DFT results

Mg4NbPd5 in No. 123, (101) surface plane, 8.7 Å thick layer; r2SCAN; average nearest-neighbor distance ⟨dNN⟩: 2.669 Å; z_max − z_min of the slab's atomic positions: 8.235 Å; minimum interatomic distance: 2.622 Å
Zr3NbS8 in No. 166, neutral S vacancy defect (Vac_S) (next to 3 Zr), periodic cell with 24 atoms; rVV10; electronic density of states near the Fermi level (within about 0.4 eV): 0.546 states/eV per atom
Sc2Co3Al in No. 194; r2SCAN; c33: 235.8 GPa; c44: 37.11 GPa; Poisson's ratio (Voigt–Reuss–Hill average): 0.326; polycrystalline longitudinal elastic wave velocity vl: 6.213 km s⁻¹; isotropic aggregate VS: 3.160 km s⁻¹; Debye temperature ΘD from the average sound velocity: 438.6 K
In2Ga2Se3Te in No. 6, 2D slab, 2L; vdW-DF2; VBM depth below vacuum: 5.7 eV
TaAgS2 in No. 194, (10-10) surface plane, 14.2 Å thick layer; SevenNet-l3i5 (machine-learned potential); γ_surf: 0.9 J m⁻²
stannite Cu2HgGeS4 in I-42m, Pt substituting for Cu, 1 in 8; r2SCAN; lattice parameter a: 5.506 Å; unit cell dimension c: 10.59 Å; ⟨d⟩ from the doped site to its 4 NNs: 2.359 Å; relative change in volume per atom: 0.892 %
PtPd2Au in No. 166, (11-20) surface plane, 11.1 Å thick layer; PBEsol; γ_surf: 1.9 J m⁻²
Ti2RuAl3 in No. 194; LDA; electronic density of states near the Fermi level (within about 0.4 eV): 0.977 states/eV per atom